Cl9 Na2 O2 Pr4 (#11); r2SCAN shifted to the HSE06 gap; long-wavelength refractive index 1.95; high-frequency relative permittivity 3.81; n(589 nm) 2.08; birefringence Δn at long wavelengths 0.206; Δn(589 nm) 0.705; lowest photon energy with direct absorption coefficient α_dir ≥ 1 μm⁻¹ 1.33 eV
C10H13NO6 (#1); r2SCAN+rVV10 shifted to the HSE06 gap; long-wavelength refractive index 1.67; high-frequency relative permittivity 2.80; n(589 nm) 1.70; birefringence Δn at long wavelengths 0.177; Δn(589 nm) 0.196; Abbe number Vd 35
SrMgSi (P63/mmc); r2SCAN shifted to the HSE06 gap; long-wavelength refractive index 3.98; high-frequency relative permittivity 15.9; n(589 nm) 3.44; birefringence Δn at long wavelengths 0.413; Δn(589 nm) 1.619; lowest photon energy with direct absorption coefficient α_dir ≥ 1 μm⁻¹ 0.82 eV
YInO3 (Pnma); r2SCAN shifted to the HSE06 gap; long-wavelength refractive index 1.99; high-frequency relative permittivity 3.95; n(589 nm) 2.02; birefringence Δn at long wavelengths 0.039; Δn(589 nm) 0.040; Abbe number Vd 38
H1 I1 O8 S2 (#14); r2SCAN+rVV10 shifted to the HSE06 gap; long-wavelength refractive index 1.79; high-frequency relative permittivity 3.22; n(589 nm) 1.83; birefringence Δn at long wavelengths 0.273; Δn(589 nm) 0.308; Abbe number Vd 28
CaRhF6 (C2/m); r2SCAN shifted to the HSE06 gap; long-wavelength refractive index 1.56; high-frequency relative permittivity 2.45; n(589 nm) 1.61; birefringence Δn at long wavelengths 0.058; Δn(589 nm) 0.090; lowest photon energy with direct absorption coefficient α_dir ≥ 1 μm⁻¹ 2.36 eV
MnMoO4 (I-4); r2SCAN+U+rVV10 shifted to the HSE06 gap; long-wavelength refractive index 1.63; high-frequency relative permittivity 2.66; n(589 nm) 1.67; Abbe number Vd 20; lowest photon energy with direct absorption coefficient α_dir ≥ 1 μm⁻¹ 4.46 eV; calculated absorption edge offset above Eg 0.14 eV [experiment: MnMoO4 (C2/m): refractive index 2.11 (mean index, strongly birefringent)]
Mn3 O12 Se4 (#2); r2SCAN+U+rVV10 shifted to the HSE06 gap; long-wavelength refractive index 2.03; high-frequency relative permittivity 4.11; n(589 nm) 2.17; birefringence Δn at long wavelengths 0.164; Δn(589 nm) 0.270; lowest photon energy with direct absorption coefficient α_dir ≥ 1 μm⁻¹ 2.01 eV
Cs1 Ho1 Se3 Zn1 (#63); r2SCAN+rVV10 shifted to the HSE06 gap; long-wavelength refractive index 2.30; high-frequency relative permittivity 5.27; n(589 nm) 2.42; birefringence Δn at long wavelengths 0.116; Δn(589 nm) 0.147; Abbe number Vd 13
NaBi3O4I2 (Amm2); r2SCAN shifted to the HSE06 gap; long-wavelength refractive index 2.39; high-frequency relative permittivity 5.70; n(589 nm) 2.53; birefringence Δn at long wavelengths 0.144; Δn(589 nm) 0.181; Abbe number Vd 12
Ba7 O15 Ta3 (#1); r2SCAN shifted to the HSE06 gap; long-wavelength refractive index 2.00; high-frequency relative permittivity 3.98; n(589 nm) 2.16; birefringence Δn at long wavelengths 0.062; Δn(589 nm) 0.175; lowest photon energy with direct absorption coefficient α_dir ≥ 1 μm⁻¹ 2.13 eV
Br6 Ge1 Mg1 Rb2 (#225); r2SCAN+rVV10 shifted to the HSE06 gap; long-wavelength refractive index 1.98; high-frequency relative permittivity 3.93; n(589 nm) 2.07; Abbe number Vd 14; lowest photon energy with direct absorption coefficient α_dir ≥ 1 μm⁻¹ 3.58 eV; calculated absorption edge offset above Eg 0.46 eV
CsMg2Zn2P3 (Pmmm); r2SCAN shifted to the HSE06 gap; long-wavelength refractive index 2.74; high-frequency relative permittivity 7.48; n(589 nm) 3.11; birefringence Δn at long wavelengths 0.050; Δn(589 nm) 0.125; lowest photon energy with direct absorption coefficient α_dir ≥ 1 μm⁻¹ 1.93 eV
Ca1 Cd1 Cl6 Mg1 (#163); r2SCAN+rVV10 shifted to the HSE06 gap; long-wavelength refractive index 1.75; high-frequency relative permittivity 3.07; n(589 nm) 1.78; birefringence Δn at long wavelengths 0.016; Δn(589 nm) 0.017; Abbe number Vd 44
O8 P2 Sr1 Th1 (#5); r2SCAN shifted to the HSE06 gap; long-wavelength refractive index 1.69; high-frequency relative permittivity 2.87; n(589 nm) 1.71; birefringence Δn at long wavelengths 0.047; Δn(589 nm) 0.049; Abbe number Vd 70
Fe2 H3 K1 Mo2 O10 (#12); r2SCAN+U shifted to the HSE06 gap; long-wavelength refractive index 1.96; high-frequency relative permittivity 3.85; n(589 nm) 2.03; birefringence Δn at long wavelengths 0.104; Δn(589 nm) 0.120; lowest photon energy with direct absorption coefficient α_dir ≥ 1 μm⁻¹ 2.83 eV
MgB2C2 (Cmce); r2SCAN shifted to the HSE06 gap; long-wavelength refractive index 2.77; high-frequency relative permittivity 7.66; n(589 nm) 3.35; birefringence Δn at long wavelengths 0.574; Δn(589 nm) 0.946; lowest photon energy with direct absorption coefficient α_dir ≥ 1 μm⁻¹ 2.21 eV
C26H29HgNO3 (#1); r2SCAN+rVV10 shifted to the HSE06 gap; long-wavelength refractive index 1.78; high-frequency relative permittivity 3.18; n(589 nm) 1.83; birefringence Δn at long wavelengths 0.216; Δn(589 nm) 0.245; Abbe number Vd 24
Ag2 Bi1 La1 O2 S2 (#99); r2SCAN shifted to the HSE06 gap; long-wavelength refractive index 2.71; high-frequency relative permittivity 7.36; n(589 nm) 2.92; birefringence Δn at long wavelengths 0.048; Δn(589 nm) 0.049; lowest photon energy with direct absorption coefficient α_dir ≥ 1 μm⁻¹ 1.67 eV
Ac1 Ce2 Rb3 Se6 (#12); r2SCAN+rVV10 shifted to the HSE06 gap; long-wavelength refractive index 2.02; high-frequency relative permittivity 4.09; n(589 nm) 2.08; birefringence Δn at long wavelengths 0.086; Δn(589 nm) 0.100; Abbe number Vd 25
Cl14 Mn3 Rb6 (#143); r2SCAN+U+rVV10 shifted to the HSE06 gap; long-wavelength refractive index 1.71; high-frequency relative permittivity 2.93; n(589 nm) 1.71; birefringence Δn at long wavelengths 0.025; Δn(589 nm) 0.007; lowest photon energy with direct absorption coefficient α_dir ≥ 1 μm⁻¹ 1.29 eV
F19 Mg1 O5 V6 (#1); r2SCAN+U+rVV10 shifted to the HSE06 gap; long-wavelength refractive index 1.81; high-frequency relative permittivity 3.29; n(589 nm) 1.87; birefringence Δn at long wavelengths 0.089; Δn(589 nm) 0.123; Abbe number Vd 17
Bi1 Co1 O8 P2 (#164); r2SCAN+U shifted to the HSE06 gap; long-wavelength refractive index 2.07; high-frequency relative permittivity 4.27; n(589 nm) 2.33; birefringence Δn at long wavelengths 0.072; Δn(589 nm) 0.105; lowest photon energy with direct absorption coefficient α_dir ≥ 1 μm⁻¹ 2.33 eV
Na4Pa3NbN8 (R-3m); r2SCAN shifted to the HSE06 gap with spin–orbit coupling; long-wavelength refractive index 2.58; high-frequency relative permittivity 6.65; n(589 nm) 2.81; birefringence Δn at long wavelengths 0.547; Δn(589 nm) 0.704; lowest photon energy with direct absorption coefficient α_dir ≥ 1 μm⁻¹ 2.61 eV
Ge1 Hg2 S4 (#121); r2SCAN+rVV10 shifted to the HSE06 gap; long-wavelength refractive index 2.54; high-frequency relative permittivity 6.47; n(589 nm) 2.88; birefringence Δn at long wavelengths 0.054; Δn(589 nm) 0.191; lowest photon energy with direct absorption coefficient α_dir ≥ 1 μm⁻¹ 2.11 eV
Fe1 K1 Se3 Zr1 (#11); r2SCAN+rVV10 shifted to the HSE06 gap; long-wavelength refractive index 2.87; high-frequency relative permittivity 8.23; n(589 nm) 3.06; birefringence Δn at long wavelengths 0.620; Δn(589 nm) 0.875; lowest photon energy with direct absorption coefficient α_dir ≥ 1 μm⁻¹ 0.90 eV
At1 Cd2 K1 O6 (#146); r2SCAN shifted to the HSE06 gap; long-wavelength refractive index 2.03; high-frequency relative permittivity 4.14; n(589 nm) 2.19; birefringence Δn at long wavelengths 0.022; Δn(589 nm) 0.022; lowest photon energy with direct absorption coefficient α_dir ≥ 1 μm⁻¹ 2.52 eV
Rb2MnH6 (Fm-3m); r2SCAN shifted to the HSE06 gap; long-wavelength refractive index 1.68; high-frequency relative permittivity 2.82; n(589 nm) 1.73; Abbe number Vd 20; lowest photon energy with direct absorption coefficient α_dir ≥ 1 μm⁻¹ 4.55 eV; calculated absorption edge offset above Eg 0.00 eV
Cs5 F6 Tl1 (#12); r2SCAN shifted to the HSE06 gap with spin–orbit coupling; long-wavelength refractive index 1.60; high-frequency relative permittivity 2.57; n(589 nm) 1.62; birefringence Δn at long wavelengths 0.001; Δn(589 nm) 0.001; Abbe number Vd 45
C12H13BrO2 (C2); r2SCAN+rVV10 shifted to the HSE06 gap; long-wavelength refractive index 1.72; high-frequency relative permittivity 2.97; n(589 nm) 1.76; birefringence Δn at long wavelengths 0.224; Δn(589 nm) 0.249; Abbe number Vd 31
K3O(NO2) (I4cm); r2SCAN shifted to the HSE06 gap; long-wavelength refractive index 1.90; high-frequency relative permittivity 3.62; n(589 nm) 1.30; birefringence Δn at long wavelengths 0.027; Δn(589 nm) 0.314; lowest photon energy with direct absorption coefficient α_dir ≥ 1 μm⁻¹ 1.39 eV
Ag2 Al2 Bi2 Cl8 S3 (#190); r2SCAN shifted to the HSE06 gap with spin–orbit coupling; long-wavelength refractive index 2.13; high-frequency relative permittivity 4.55; n(589 nm) 2.37; birefringence Δn at long wavelengths 0.126; Δn(589 nm) 0.347; lowest photon energy with direct absorption coefficient α_dir ≥ 1 μm⁻¹ 2.10 eV